First-principles data

Compound; Symmetry; Theory; Remark; Result
CuAgHgSiSe2Te2; C2; PET-OMat-S (machine-learned potential); -; "shear modulus (VRH average) 16.50 GPa; Young's modulus (Voigt–Reuss–Hill average) 44.16 GPa; Poisson's ratio (Voigt–Reuss–Hill average) 0.338; longitudinal sound velocity vl (polycrystalline) 3.326 km s⁻¹; vt (polycrystal) 1.646 km s⁻¹; Debye temperature ΘD from the average sound velocity 181.8 K"
WSe3; Pm-3m; r2SCAN+rVV10; doubtful: it includes the strain energy of another functional's geometry; energy relative to the P4/mbm phase 249.4 meV per atom
Ga2P2SnO8; P-3; r2SCAN+rVV10; -; E_f -1.93 eV/atom
KCaSbCl6; P312; r²SCAN; -; cell volume per atom 31.7 Å3/atom
C10H4O2Se4; P-1; r2SCAN+rVV10; -; directionally averaged hole effective mass (harmonic mean) 2.248 m_e
Rh4Fe; R-3m; HSEsol; -; magnetic moment 0.88 μ_B/atom
TaNb6VC4; P3m1; GGA-PBEsol; -; E_f -0.54 eV/atom
AlB4P5; R3m; PET-MAD-S 1.6 (machine-learned potential); -; incompressibility 141 GPa
NdAuAl; P-62m; WC; -; "DOS spin polarization near EF 90.63 %; highest spin moment of any atom 3.292 μ_B"
HfV5Cr2; I4/mmm; SevenNet-l3i5 (machine-learned potential); -; "C44 30.59 GPa; Poisson's ratio (Voigt–Reuss–Hill average) 0.405; longitudinal sound velocity vl (polycrystalline) 5.311 km s⁻¹; vt (polycrystal) 2.121 km s⁻¹; Debye temperature ΘD from the average sound velocity 297.0 K"
K2CaMn2Te4; Cm; r²SCAN; -; cell volume per atom 33.6 Å3/atom
YSc2GaN4; Pmmm; r²SCAN; without LO-TO splitting; top zone-centre optical mode 624 cm-1